DFT (r2SCAN) predicts that orthorhombic Gd2Al (space group Pnma, no. 62) has a total magnetic moment per atom of 5.1 μB/atom.

r2SCAN+rVV10 predicts that monoclinic KMgNpTe3 (space group P2_1/m, no. 11) has a total magnetic moment per atom of 0.0 μB/atom.